First-principles data

| compound | symmetry | functional | energy of formation [eV per atom] | measured |
|---|---|---|---|---|
| In₄P | P3̄m1, trigonal | PET-MAD-S 1.6 (machine-learned potential) | -0.04 | - |
| monoclinic calcium carbide-II | - | GGA-PBEsol | 0.06 | CaC2 (I4/mmm): formation enthalpy = -0.204 eV/atom (298 K) |
| ScGeSe₃ | Cmc2₁, orthorhombic | r2SCAN+rVV10 | -1.03 | - |
| Sc5RuPd4 | P4/mmm | SevenNet-l3i5 (machine-learned potential) | -0.89 | - |